Calculated properties

## InMgSc2 (Fm-3m)
DFT (r2SCAN) results
formation energy: -0.35 eV per atom

## Ir2LaGe2 (P4/nmm)
DFT (r2SCAN) results
formation energy: -0.87 eV per atom

## KPd2O3 (R-3m)
DFT (r2SCAN) results
formation energy: -0.92 eV per atom

## Ba2AlH7 (C2/c)
r²SCAN+rVV10 results
formation energy: -0.55 eV per atom

## scandium(III) selenide (Sc2Se3) (R3m)
DFT (r2SCAN) results
formation energy: -1.90 eV per atom

## SnCl3 (R-3)
DFT (r2SCAN) results
formation energy: -1.10 eV per atom

## WZnN2 (P6_3/mmc)
hybrid DFT (HSE06) results
formation energy: -0.32 eV per atom

## cubic BTO
r²SCAN+rVV10 results
formation energy: -3.48 eV per atom
lab value: BaTiO3 (P4mm): formation enthalpy = -394.8 kcal/mol

## TbScTa2O8 (C2)
DFT (PBEsol) results
formation energy: -3.26 eV per atom

## BaB2Se4 (I422)
DFT (r2SCAN) results
formation energy: -0.85 eV per atom

## ordered BaMg1.5Zn0.5 (R-3m)
r²SCAN+rVV10 results
formation energy: -0.07 eV per atom

## Zn3Au2K (P6/mmm)
DFT (LDA) results
formation energy: -0.21 eV per atom

## Pb2OF2 (P4_2/mcm)
DFT (r2SCAN) results
formation energy: -2.03 eV per atom

## Al4Co2Li (P4/mmm)
DFT (r2SCAN) results
formation energy: -0.27 eV per atom

## CuZnS4 (P21/c)
DFT (r2SCAN) results
formation energy: -0.33 eV per atom

## WNbRbO6 (Imma)
r²SCAN+rVV10 results
formation energy: -2.63 eV per atom

## Rh2RbSb2 (I4/mmm)
r²SCAN+rVV10 results
formation energy: -0.54 eV per atom

## LiCu3BeBF12 (P1)
r²SCAN+rVV10 results
formation energy: -2.52 eV per atom

## CsAg3S8 (R-3m)
DFT (r2SCAN) results
formation energy: -0.15 eV per atom

## ordered Rb0.25Li0.75Cl (Pmmm)
r²SCAN+rVV10 results
formation energy: -2.12 eV per atom

## TcMoTe2 (P-6)
r²SCAN+rVV10 results
formation energy: -0.26 eV per atom

## YLuS3 (Pnma)
DFT (r2SCAN) results
formation energy: -2.34 eV per atom

## Zr5SiSb3 (P6_3/mcm)
DFT (r2SCAN) results
formation energy: -0.90 eV per atom

## Ag3K2BH4 (P3)
DFT (r2SCAN) results
formation energy: -0.23 eV per atom